Computed values

At the DD-PBE0 level, ordered CdS0.5Te0.5 (Pmn21, no. 31) (at a pressure of 1 GPa) shows a calculated electronic band gap of 1.30 eV.

At the HSE06 hybrid DFT level, AlGaMgS2SeTe (P1, no. 1) shows a calculated lowest direct bandgap of 3.013 eV.

At the GW (G₀W₀@r²SCAN) level, CaMoN2 (P63/mmc, no. 194) shows a calculated lowest direct bandgap of 1.650 eV.

According to vdW-DF3-opt1, InGaAlPTe3 (Cm) has a formation energy per atom of -0.32 eV atom⁻¹.